DFT results

Ni3Si/SiGe (110) interface; r2SCAN with HSE06 band edges; Schottky barrier height for electrons 0.67 eV; Schottky barrier height for holes 0.37 eV
P63/mmc PtSb(10-10) on P41212 SiO2(100); r2SCAN+rVV10 with HSE06 band edges (remark: this method failed a lab check: a barrier's change between two metals on one substrate); Schottky barrier height for electrons 3.66 eV; Schottky barrier height for holes 3.89 eV
tetragonal Nb4O5 (100)/Th3P4-type Th3Sb4 (110) interface; r2SCAN+rVV10 with HSE06 band edges (remark: this method failed a lab check: a barrier's change between two metals on one substrate); Schottky barrier height for electrons -0.26 eV; Schottky barrier height for holes 0.39 eV
cubic HfRu (100)/rhombohedral Ba3Nb2O8 (01-12) interface; r2SCAN+rVV10 with HSE06 band edges (remark: this method failed a lab check: a barrier's change between two metals on one substrate); Schottky barrier height for electrons 1.54 eV; Schottky barrier height for holes 4.65 eV